DFT results

Task: estimate the optB88-vdW//r2SCAN+rVV10 result for an inhibitor layer of methanesulfonic acid (bound by MeSO3H → CH3SO3* + ½ H2) on Cu (111), bare (1.48 nm² cell) (remark: r2SCAN+rVV10 missed its lab check on layers' densities and losses).
Answer: ΔE per molecule added, θ = 0 → 0.7 nm⁻² -1.07 eV, ΔE per molecule added, θ = 0.7 → 1.3 nm⁻² -1.03 eV, ΔE per molecule added, θ = 1.3 → 2 nm⁻² -1.02 eV, ΔE per molecule added, θ = 2 → 2.7 nm⁻² -1.07 eV, ΔE per molecule added, θ = 2.7 → 3.4 nm⁻² -1.20 eV and ΔE per molecule added, θ = 3.4 → 4 nm⁻² -1.29 eV